formula & case & method & mean q$_B$(Zr) [e] & mean q$_B$(O) [e] \\
\hline
polar orthorhombic (Pca21) ZrO2 & clamped to the polar phase's (001) plane at 0% biaxial strain, in its own lowest orientation & r2SCAN+rVV10 & 2.69 & -1.35 \\